With r2SCAN+rVV10, we obtain for Re on Cd's site in zinc-blende CdTe (space group F-43m) (remark: this charge state isn't settled) a Q_Bader(Re), q = +2 of 0.47 e.